DFT results

| Compound | Space group | System | Method | Average distance from the impurity site to the 14 nearest atoms [Å] | Change in average atomic volume [%] |
|---|---|---|---|---|---|
| tetragonal Mg5PtZn4 | P4/mmm, no. 123 | Li_{Mg} (next to 6 Mg and 8 Zn), 1 out of 20 | r²SCAN | 2.941 | -0.791 |